TiPt2(010) slab (Immm), 7.5 Å slab; HSE; work function: 4.6 eV
CoPt3 (R-3m), (11-20) surface, 8.2 Å film; r²SCAN; net spin moment: 0.9 Bohr magnetons per atom